Calculated properties

Within r2SCAN meta-GGA, Ti<sub>2</sub>SiN<sub>4</sub> (Pmma, no. 51) is found to have a total magnetic moment per atom of 0.00 μB/atom.
CoRh<sub>2</sub> (P4<sub>2</sub>/mnm, no. 136) was studied in r2SCAN meta-GGA, where its total magnetic moment per atom equals 1.35 μB/atom.
Mn2Zn3Sb4 (Pm) was studied in r2SCAN+rVV10 (remark: the magnetic order is undecided), where its total magnetic moment per atom equals 0.85 μB/atom.
As<sub>2</sub>TeSe<sub>2</sub> (R-3m, no. 166) was studied in rev-vdW-DF2, where its total magnetic moment per atom equals 0.00 μB/atom.
CdMn<sub>3</sub>S<sub>4</sub> (P3m1, no. 156) was studied in r2SCANh, where its total magnetic moment per atom equals 0.00 μB/atom.
FeScAlCrTe<sub>6</sub> (Cm, no. 8) was studied in r2SCAN+rVV10, where its total magnetic moment per atom equals 0.00 μB/atom.
Sr<sub>2</sub>ZnSiS<sub>5</sub> (Pnma, no. 62) was studied in r2SCAN meta-GGA, where its total magnetic moment per atom equals 0.00 μB/atom.
Within r2SCAN meta-GGA, MoAl<sub>4</sub>C<sub>3</sub> (P-3m1, no. 164) is found to have a total magnetic moment per atom of 0.00 μB/atom.